{"formula": "tetragonal Mo2NbW3", "sg": "P4/mmm", "xc": "SG4", "density of states within about 0.2 eV of the Fermi level [states/eV per atom]": 0.471}
{"formula": "InPt2Sc", "case": "slab model of the (110) surface, ~7 Å thick, outermost In replaced by Sn", "xc": "optB86b-vdW", "remark": "doubtful", "density of states within about 0.2 eV of the Fermi level [states/eV per atom]": 0.469}
{"formula": "trigonal Al2Si2Yb", "sg": "P-3m1", "xc": "MS-PBEl", "remark": "doubtful", "density of states within about 0.2 eV of the Fermi level [states/eV per atom]": 0.131}
{"formula": "monoclinic C4Nb2Ti3", "sg": "C2/m", "case": "(001) facet, film thickness 6.5 Å", "xc": "r2SCAN+SOC", "density of states within about 0.2 eV of the Fermi level [states/eV per atom]": 0.743}
{"formula": "orthorhombic AgCu9", "sg": "Pmmm", "xc": "DFT (PBEsol)", "density of states within about 0.2 eV of the Fermi level [states/eV per atom]": 0.291}
{"formula": "Ag5Se4", "sg": "I4/m", "xc": "vdW-DF-C09", "density of states within about 0.2 eV of the Fermi level [states/eV per atom]": 0.480}
{"formula": "cubic AlInScY", "sg": "F-43m", "case": "(110) facet, film thickness 12.5 Å", "xc": "DFT (r2SCAN)", "density of states within about 0.2 eV of the Fermi level [states/eV per atom]": 0.599}
{"formula": "Au2Sn3", "sg": "R-3c", "xc": "HSEsol+SOC", "density of states within about 0.2 eV of the Fermi level [states/eV per atom]": 0.354}
{"formula": "tetragonal Nb8W", "sg": "I4/mmm", "case": "(110) facet, film thickness 20.8 Å", "xc": "DFT (r2SCAN)", "density of states within about 0.2 eV of the Fermi level [states/eV per atom]": 1.236}
{"formula": "cubic IrRh3", "sg": "Pm-3m", "case": "(111) facet, film thickness 8.8 Å", "xc": "DFT (r2SCAN)", "remark": "doubtful", "density of states within about 0.2 eV of the Fermi level [states/eV per atom]": 1.344}
{"formula": "V3B4", "sg": "Immm", "xc": "DFT (PBEsol)", "density of states within about 0.2 eV of the Fermi level [states/eV per atom]": 0.402}
{"formula": "tetragonal AsLaNRu", "sg": "P4/nmm", "case": "(100) facet, film thickness 6.1 Å", "xc": "hybrid DFT (HSE06)", "density of states within about 0.2 eV of the Fermi level [states/eV per atom]": 0.300}